First-principles data

When the reaction 1/2 H2(g) → H(surface) on Ni(110) surface carrying 17.7 adsorbed hydrogen atoms per nm², with no termination before adsorption (0.68 nm² supercell) is calculated with RPBE//r2SCAN+rVV10 (remark: r2SCAN+rVV10 missed its lab check; its electronic state is in doubt), the mean reaction energy between zero coverage and this coverage is -0.25 eV and the average ΔE of reaction over the coverage range from 11.8 per nm² to the present coverage is -0.24 eV.
When the reaction N(surface) + 3/2 F2(g) → 3 F(surface) + 1/2 N2(g) on rearranged bare β-Si3N4(0001) after 3-for-1 replacement of nitrogen by fluorine (2.7 N replaced per nm²) (1.50 nm² supercell) is calculated with HSE06//r2SCAN+rVV10 (remark: not checked against measurements; a rebuilt layer, which a real surface needn't reach; its edge-sharing tetrahedra may be unusually reactive; this coverage is unstable against its neighbours, or a lower structure was missed), the mean reaction energy between zero coverage and this coverage is -14.87 eV.
We ran r2SCAN+rVV10 on the reaction 1/2 S2(g) → S(surface) on initially bare Ir(111), after adsorbing 3.9 S per nm² (0.76 nm² cell) (remark: this method missed its lab check) and found that its mean reaction energy between zero coverage and this coverage is -3.27 eV and its average ΔE of reaction over the coverage range from 1.3 per nm² to the present coverage is -3.23 eV.
We ran RPBE//r2SCAN+rVV10 on the reaction OH(surface) + HBr(g) → Br(surface) + H2O(g) on restructured amorphous InGaZnO4 bearing OH groups, of which 6.9 per nm² have been replaced with bromine (1.16 nm² supercell) (remark: not checked against measurements; a rebuilt layer, which a real surface needn't reach; one patch of a glass that a learned potential made) and found that its mean reaction energy between zero coverage and this coverage is -0.40 eV and its average ΔE of reaction over the coverage range from 5.2 per nm² to the present coverage is 0.01 eV.
We ran rev-vdW-DF2//r2SCAN+rVV10 on the reaction O(g) → O(surface) on originally adsorbate-free Ge(100) with buckled dimer rows in p(2×2) order, with 3.1 O nm⁻² added by adsorption (1.28 nm² supercell) (remark: r2SCAN+rVV10 missed its lab check on metals; a rebuilt layer, which a real surface needn't reach) and found that its mean reaction energy between zero coverage and this coverage is -5.70 eV.
When the reaction HBr(g) → HBr(surface, split or whole) on initially bare InP(110) surface at HBr coverage of 4.1 nm⁻² (1.47 nm² supercell) is calculated with RPA@PBEsol//r2SCAN+rVV10 (remark: r2SCAN+rVV10 missed its lab check on metals), the mean reaction energy between zero coverage and this coverage is -1.74 eV.
When the reaction HI(g) → I(surface) + 1/2 H2(g) on Al(110) surface carrying 1.1 adsorbed iodine atoms per nm², with no termination before adsorption (0.90 nm² supercell) is calculated with RPBE//r2SCAN+rVV10 (remark: r2SCAN+rVV10 missed its lab check), the mean reaction energy between zero coverage and this coverage is -1.26 eV.
When the reaction OH(surface) + 1/2 F2(g) → F(surface) + 1/2 O2(g) + 1/2 H2(g) on Si0.5Ge0.5(100), with OH on each dimer's Si and H on its Ge, on alternate sides of the row, after replacing 1.6 OH per nm² by F (1.23 nm² cell) is calculated with r2SCAN+rVV10 (remark: this method missed its lab check on metals; one random arrangement of the alloy), the mean reaction energy between zero coverage and this coverage is -0.74 eV.
We ran RPBE//r2SCAN+rVV10 on the reaction O(surface) + F2(g) → 2 F(surface) + 1/2 O2(g) on rearranged, initially bare m-HfO2(001) slab with O replaced at an areal density of 8.5 nm⁻² by 2 F per O (1.05 nm² supercell) (remark: not checked against measurements; a rebuilt layer, which a real surface needn't reach) and found that its mean reaction energy between zero coverage and this coverage is -4.52 eV.
When the reaction O(g) → O(surface) on 4H-SiC(0001), with one H on each top Si atom, after adsorbing 2.0 O per nm² (0.98 nm² supercell) is calculated with RPBE//r2SCAN+rVV10 (remark: r2SCAN+rVV10 missed its lab check on metals; a rebuilt layer, which a real surface needn't reach; on the hexagonally stacked one of this polytype's two terraces), the mean reaction energy between zero coverage and this coverage is -5.91 eV.
We ran rev-vdW-DF2//r2SCAN+rVV10 on the reaction Cl(g) → Cl(surface) on rearranged form of bare C54-TiSi2(001), after adsorbing 11.5 Cl per nm² (1.57 nm² supercell) (remark: not checked against measurements; a rebuilt layer, which a real surface needn't reach) and found that its mean reaction energy between zero coverage and this coverage is -3.49 eV.
We ran HSE06//r2SCAN+rVV10 on the reaction HCl(g) → HCl(surface, split or whole) on hydroxylated anatase TiO2(001), with 4.7 terminal OH per nm², after adsorbing 0.8 HCl per nm² (1.28 nm² cell) (remark: not checked against measurements; a rebuilt layer, which a real surface needn't reach) and found that its mean reaction energy between zero coverage and this coverage is -0.64 eV.
We ran RPBE//r2SCAN+rVV10 on the reaction HCl(g) → Cl(surface) + 1/2 H2(g) on Pt(111) surface carrying 3.7 adsorbed chlorine atoms per nm², with no termination before adsorption (0.80 nm² supercell) (remark: r2SCAN+rVV10 missed its lab check; r2SCAN+rVV10's magnetism here may be an artefact) and found that its mean reaction energy between zero coverage and this coverage is -0.01 eV.
When the reaction H(surface) + HF(g) → F(surface) + H2(g) on mixed H/F-terminated Si(100)-(2×1), made from the one-H-per-dimer-atom surface by replacing 6.8 H per nm² with F (1.18 nm² supercell) is calculated with r2SCAN+rVV10 (remark: this method missed its lab check on metals), the mean reaction energy between zero coverage and this coverage is -0.98 eV and the average ΔE of reaction over the coverage range from 5.1 per nm² to the present coverage is -0.94 eV.
We ran rev-vdW-DF2//r2SCAN+rVV10 on the reaction HBr(g) → HBr(surface, split or whole) on initially bare wurtzite ZnO(10-10), after adsorbing 3.0 HBr per nm² (1.34 nm² cell) (remark: not checked against measurements) and found that its mean reaction energy between zero coverage and this coverage is -2.30 eV and its average ΔE of reaction over the coverage range from 1.5 per nm² to the present coverage is -2.29 eV.
When the reaction HBr(g) → HBr(surface, split or whole) on initially bare AlN(10-10), after adsorbing 4.3 HBr per nm² (0.93 nm² cell) is calculated with HSE06//r2SCAN+rVV10 (remark: not checked against measurements), the mean reaction energy between zero coverage and this coverage is -3.31 eV and the average ΔE of reaction over the coverage range from 3.2 per nm² to the present coverage is -3.30 eV.
When the reaction I(g) → I(surface) on Cu(111) surface carrying 13.7 adsorbed iodine atoms per nm², with no termination before adsorption (0.66 nm² supercell) is calculated with r2SCAN+rVV10 (remark: this method missed its lab check; a rebuilt layer, which a real surface needn't reach; r2SCAN+rVV10's magnetism here may be an artefact), the mean reaction energy between zero coverage and this coverage is -2.16 eV.
When the reaction HCl(g) → HCl(surface, split or whole) on hydroxylated bixbyite In2O3(111) (3.4 bridging OH/nm²) after adsorption of 0.6 HCl/nm² (1.78 nm² supercell) is calculated with RPBE//r2SCAN+rVV10 (remark: not checked against measurements; a rebuilt layer, which a real surface needn't reach), the mean reaction energy between zero coverage and this coverage is -1.39 eV.
When the reaction HF(g) → HF(surface, split or whole) on HF-treated Al2O3(0001) (alpha phase, bare before treatment, 10.2 molecules adsorbed per nm²) (1.37 nm² supercell) is calculated with rev-vdW-DF2//r2SCAN+rVV10 (remark: not checked against measurements; a rebuilt layer, which a real surface needn't reach), the mean reaction energy between zero coverage and this coverage is -1.76 eV and the average ΔE of reaction over the coverage range from 7.3 per nm² to the present coverage is -1.36 eV.
When the reaction O(surface) + 2 HF(g) → 2 F(surface) + H2O(g) on fluorinated rutile-type SnO2(110) bearing 4.7 terminal and 4.7 bridging F per nm², following O-to-F exchange of 1.6 O/nm² (2 F per O) (1.29 nm² supercell) is calculated with rev-vdW-DF2//r2SCAN+rVV10 (remark: not checked against measurements; a rebuilt layer, which a real surface needn't reach; sensitive to the slab's thickness), the mean reaction energy between zero coverage and this coverage is 0.02 eV and the average ΔE of reaction over the coverage range from 0.8 per nm² to the present coverage is -0.05 eV.
When the reaction O(surface) + F2(g) → 2 F(surface) + 1/2 O2(g) on rearranged model of F-containing a-SiO2 with O replaced at an areal density of 2.1 nm⁻² by 2 F per O (1.45 nm² supercell) is calculated with RPBE//r2SCAN+rVV10 (remark: not checked against measurements; one patch of a glass that a learned potential made), the mean reaction energy between zero coverage and this coverage is -4.05 eV.
We ran r2SCAN+rVV10 on the reaction 1/2 H2(g) → H(surface) on H-covered NiAl(110) at a coverage of 8.7 H atoms/nm², starting from the clean surface (0.92 nm² supercell) (remark: this method missed its lab check) and found that its mean reaction energy between zero coverage and this coverage is -0.37 eV and its average ΔE of reaction over the coverage range from 4.3 per nm² to the present coverage is -0.29 eV.
When the reaction HF(g) → F(surface) + 1/2 H2(g) on slab of Mo(110) with preadsorbed O (0.50 ML, 2×1 pattern, threefold hollow positions) and 10.7 F atoms subsequently adsorbed per nm² (1.12 nm² supercell) is calculated with r2SCAN+rVV10 (remark: this method missed its lab check; a rebuilt layer, which a real surface needn't reach), the mean reaction energy between zero coverage and this coverage is -0.90 eV.
We ran rev-vdW-DF2//r2SCAN+rVV10 on the reaction 1/2 H2(g) → H(surface) on initially bare CoSi2(111), ending in a Si-Co-Si trilayer, after adsorbing 8.2 H per nm² (1.10 nm² supercell) (remark: not checked against measurements) and found that its mean reaction energy between zero coverage and this coverage is -0.38 eV and its average ΔE of reaction over the coverage range from 3.6 per nm² to the present coverage is -0.29 eV.